Calculated properties

tantalum disilicide, (0001)-cut slab, thickness t ≈ 9 Å by GGA-PBEsol → density of states within about 0.2 eV of the Fermi level 0.735 states/eV per atom
AlFeMo [#107], (100) surface plane, 4.2 Å thick layer by GGA-PBEsol (remark: doubtful) → density of states within about 0.2 eV of the Fermi level 1.235 states/eV per atom
ordered Ga0.375Al0.625As [#156] by GGA-PBE → lattice constant a 4.049 Å, lattice constant c 26.63 Å
Ta3NbV2N6 [P321] by PET-OMAD-S (machine-learned potential) → volume 11 Å³ per atom
Sr2Ag2AsPb [P-6m2], (11-20) surface, 7.1 Å film by GGA-PBE → surface energy 0.7 J/m²
Tl2HgC2 [#164], Au substituting for Hg, 25% Au substitution by WC → density of states within about 0.4 eV of the Fermi level 0.527 states/eV per atom
Au6Cs4S5 [#157], neutral Au-on-S antisite (3-fold site), 30-atom simulation cell, with respect to the elemental phases by PET-MAD-S 1.6 (machine-learned potential) → formation energy 2.5 eV
mercury(II) telluride [#216], (110) surface plane, 14.0 Å thick layer by r²SCAN → ionization potential 5.1 eV [experiment: HgTe (F-43m): ionisation energy 5.5 eV (photoelectric threshold)]